At the r²SCAN+rVV10 level, a free-standing (111) film of 5 cation layers cut from monoclinic (P21/c) HfO2 (at +1.5% biaxial strain, bare) (remark: not checked against measurements) shows an average metal–oxygen bond distance for surface O bonded to 2 cations of 2.00 angstrom, an avg. Bader charge of surface O (CN = 2) of -1.26 e, an average metal–oxygen bond distance for surface O bonded to 3 cations of 2.15 angstrom, an avg. Bader charge of surface O (CN = 3) of -1.33 e, an average metal–oxygen bond distance for surface O bonded to 4 cations of 2.21 angstrom and an avg. Bader charge of surface O (CN = 4) of -1.34 e.
According to r²SCAN+rVV10, a free-standing (011) film of 5 cation layers cut from antipolar orthorhombic (Pbca) Hf0.5Zr0.5O2 (indexed on a 10.0 × 5.2 × 5.1 Å cell, Hf and Zr in alternate planes, bare) (remark: not checked against measurements; it may have no barrier to the lower form; only metastable) has a mean cation–O bond length for 2-coordinate O on the lower-vacuum-level side of 2.06 angstrom, a mean Bader (AIM) charge per O atom bonded to 2 cations at the face whose vacuum level lies lower of -1.30 e, a mean cation–O bond length for 3-coordinate O on the lower-vacuum-level side of 2.16 angstrom and a mean Bader (AIM) charge per O atom bonded to 3 cations at the face whose vacuum level lies lower of -1.31 e.
According to r²SCAN+rVV10, a c-ZrO₂ (100) slab in vacuum (Fm-3m, 8 cation layers) (clean slab with symmetry constraints) (remark: not checked against measurements; keeps its phase only while its symmetry is held) has an average metal–oxygen bond distance for surface O bonded to 2 cations of 1.96 angstrom, an avg. Bader charge of surface O (CN = 2) of -1.20 e, an average metal–oxygen bond distance for surface O bonded to 4 cations of 2.26 angstrom and an avg. Bader charge of surface O (CN = 4) of -1.40 e.